Computed values

Experimentally, Mg4Nb2O9 (P-3c1) has a static permittivity of 11 (corundum structure, microwave range). When trigonal magnesium niobium oxide (Mg4Nb2O9) in P-3c1, no. 165 is calculated with r²SCAN, the static dielectric constant is 13.